- BaOSnTe (space group Pnma, #62): r²SCAN+rVV10 and r²SCAN Frohlich constant for electrons 1.17, conduction-band polaron binding energy 25 meV, electron-polaron mass m_pol 0.32 m_e, dimensionless Fröhlich hole–phonon coupling constant 1.91, polaron binding energy for holes 42 meV, polaronic hole mass 0.83 m_e
- B2Mg3O8Pd (space group C2/m, #12): r²SCAN Frohlich constant for electrons 5.36, dimensionless Fröhlich hole–phonon coupling constant 1.93, polaron binding energy for holes 144 meV, polaronic hole mass 2.3 m_e, average longitudinal optical (LO) phonon energy 74 meV